{"compound": "Mg5Sc6Al", "space_group": "Cmmm", "system": "neutral vacancy on the Sc sublattice (VSc) (next to 2 Al, 6 Mg and 6 Sc), supercell of 36 atoms", "method": "PBEsol", "mean density of states in a window of roughly ±0.4 eV centred on EF [states/eV per atom]": 1.015}
{"compound": "A15 Ti3Pt", "system": "vanadium on the Ti site, site fraction 1/24", "method": "r²SCAN", "mean density of states in a window of roughly ±0.4 eV centred on EF [states/eV per atom]": 1.109}
{"compound": "CoCuAl", "space_group": "P21/m", "system": "neutral antisite Cu on the Co sublattice (CuCo), supercell of 24 atoms", "method": "HSE06", "mean density of states in a window of roughly ±0.4 eV centred on EF [states/eV per atom]": 0.241, "near-EF spin polarization [%]": -16.46, "total spin moment per cell [Bohr magnetons]": 12.32, "maximum spin magnetic moment on a single atom [Bohr magnetons]": 1.912}
{"compound": "MgZr6Al", "space_group": "P4/mmm", "method": "HSE06", "mean density of states in a window of roughly ±0.4 eV centred on EF [states/eV per atom]": 0.719}
{"compound": "BaNb4O6", "space_group": "P4/mmm", "method": "HSE06", "mean density of states in a window of roughly ±0.4 eV centred on EF [states/eV per atom]": 0.163}
{"compound": "Fe11Si", "space_group": "C2/m", "method": "r²SCAN", "mean density of states in a window of roughly ±0.4 eV centred on EF [states/eV per atom]": 0.586, "near-EF spin polarization [%]": -40.44, "maximum spin magnetic moment on a single atom [Bohr magnetons]": 2.805}
{"compound": "Ta6Co7", "space_group": "R-3m", "method": "r²SCAN", "mean density of states in a window of roughly ±0.4 eV centred on EF [states/eV per atom]": 1.095}
{"compound": "Ge3SiC", "space_group": "C2/m", "system": "neutral C-on-Si antisite, 30-atom cell", "method": "r2SCAN+SOC", "mean density of states in a window of roughly ±0.4 eV centred on EF [states/eV per atom]": 0.060}
{"compound": "SrNiCu2Ga4", "space_group": "R-3m", "system": "Zn on the Ni site (ZnNi), site fraction 1/4", "method": "HSE06", "mean density of states in a window of roughly ±0.4 eV centred on EF [states/eV per atom]": 0.269}
{"compound": "Nb2GaC MAX phase", "space_group": "P63/mmc", "system": "Li on the Ga site (LiGa), site fraction 1/8", "method": "r²SCAN", "mean density of states in a window of roughly ±0.4 eV centred on EF [states/eV per atom]": 0.394}
{"compound": "SrIrZnGa", "space_group": "R3m", "system": "neutral vacancy on the Ir sublattice (VIr), supercell of 32 atoms", "method": "HSE06", "mean density of states in a window of roughly ±0.4 eV centred on EF [states/eV per atom]": 0.383}
{"compound": "Ta2Ni3", "space_group": "P4/nmm", "method": "HISS", "mean density of states in a window of roughly ±0.4 eV centred on EF [states/eV per atom]": 0.298}
{"compound": "Hf6PdSb", "space_group": "Pm-3", "method": "PBEsol", "mean density of states in a window of roughly ±0.4 eV centred on EF [states/eV per atom]": 0.926, "isotropic shear modulus μ (Hill approximation) [GPa]": 57.54, "aggregate Young's modulus Y (VRH) [GPa]": 150.1, "C11 [GPa]": 238.6, "C12 [GPa]": 72.03, "C44 [GPa]": 44.75}
{"compound": "SrNi4O8", "space_group": "R-3m", "method": "BEEF-vdW", "mean density of states in a window of roughly ±0.4 eV centred on EF [states/eV per atom]": 0.616, "near-EF spin polarization [%]": 49.99, "maximum spin magnetic moment on a single atom [Bohr magnetons]": 1.023}
{"compound": "FeAlSi", "space_group": "I4mm", "system": "Pb on the Al site (PbAl), site fraction 1/9", "method": "HSE06", "mean density of states in a window of roughly ±0.4 eV centred on EF [states/eV per atom]": 0.112, "near-EF spin polarization [%]": 95.60, "total spin moment per cell [Bohr magnetons]": 10, "maximum spin magnetic moment on a single atom [Bohr magnetons]": 1.760}
{"compound": "La2Ag3CuAl4", "space_group": "P-4m2", "method": "AM05", "mean density of states in a window of roughly ±0.4 eV centred on EF [states/eV per atom]": 0.646}
{"compound": "V2MoRu3", "space_group": "P4/mmm", "system": "neutral Ru vacancy (14-fold site), 24-atom cell", "method": "HSE06", "mean density of states in a window of roughly ±0.4 eV centred on EF [states/eV per atom]": 0.632}
{"compound": "Mo8Cr", "space_group": "I4/mmm", "method": "HISS", "mean density of states in a window of roughly ±0.4 eV centred on EF [states/eV per atom]": 0.421}
{"compound": "CoTe", "space_group": "P4/nmm", "system": "Au on the Co site (AuCo), site fraction 1/16", "method": "r2SCAN+rVV10", "mean density of states in a window of roughly ±0.4 eV centred on EF [states/eV per atom]": 0.837}
{"compound": "Ti4C3Ge MAX phase", "system": "In on the Ge site (InGe), with 25% indium", "method": "PBEsol", "mean density of states in a window of roughly ±0.4 eV centred on EF [states/eV per atom]": 0.280}
{"compound": "Mg3Pd12Ga", "space_group": "P4/mmm", "system": "neutral N at an interstitial site (N_{i}), supercell of 32 atoms", "method": "r2SCAN+rVV10", "mean density of states in a window of roughly ±0.4 eV centred on EF [states/eV per atom]": 0.696}
{"compound": "SrCu7O12", "space_group": "Im-3", "system": "C substituting for O, 1 in 24", "method": "HISS", "remark": "doubtful: the cells may differ in a second way, such as a distortion that only some of them made, so their differences needn't come from the stated change", "mean density of states in a window of roughly ±0.4 eV centred on EF [states/eV per atom]": 0.110}
{"compound": "Sc2GeO2", "space_group": "I4/mmm", "method": "HSE06", "mean density of states in a window of roughly ±0.4 eV centred on EF [states/eV per atom]": 0.162}
{"compound": "Hf4GeC2P", "space_group": "P-6m2", "system": "B on the C site (BC), site fraction 1/8", "method": "r²SCAN", "mean density of states in a window of roughly ±0.4 eV centred on EF [states/eV per atom]": 0.289}
{"compound": "TiTaW2", "space_group": "P4mm", "method": "HSE06", "mean density of states in a window of roughly ±0.4 eV centred on EF [states/eV per atom]": 0.884}
{"compound": "Ag12GaSn3", "space_group": "P4/mmm", "system": "neutral vacancy on the Ag sublattice (VAg) (site 5 of 5), supercell of 32 atoms", "method": "r²SCAN", "mean density of states in a window of roughly ±0.4 eV centred on EF [states/eV per atom]": 0.316}
{"compound": "ordered Sn0.125Ge0.25Si0.625", "space_group": "P3m1", "system": "neutral vacancy on the Sn sublattice (VSn) (next to 3 Ge and 1 Si), supercell of 48 atoms", "method": "PBEsol", "mean density of states in a window of roughly ±0.4 eV centred on EF [states/eV per atom]": 0.154}
{"compound": "ordered LaP0.5As0.5", "space_group": "P4/mmm", "system": "neutral vacancy on the As sublattice (VAs), supercell of 32 atoms", "method": "PBEsol", "mean density of states in a window of roughly ±0.4 eV centred on EF [states/eV per atom]": 0.291}
{"compound": "LaAg2Si2", "space_group": "I4/mmm", "system": "As on the Si site (AsSi), site fraction 1/10", "method": "HISS", "mean density of states in a window of roughly ±0.4 eV centred on EF [states/eV per atom]": 0.176}
{"compound": "ordered AuIn0.5Al1.5", "space_group": "P-4m2", "system": "Ge on the In site (GeIn), site fraction 1/4", "method": "HSEsol", "mean density of states in a window of roughly ±0.4 eV centred on EF [states/eV per atom]": 0.240}
{"compound": "RhZnSb", "space_group": "F-43m", "method": "HISS", "mean density of states in a window of roughly ±0.4 eV centred on EF [states/eV per atom]": 0.416}
{"compound": "ordered Ta0.75Nb0.25Se0.25S2.75", "space_group": "Pm", "method": "r2SCAN+D3(BJ)", "mean density of states in a window of roughly ±0.4 eV centred on EF [states/eV per atom]": 0.208, "ΔH_mix relative to Ta4SeS11 (Pm) and Nb4SeS11 (Pm) [meV/atom]": -0.191}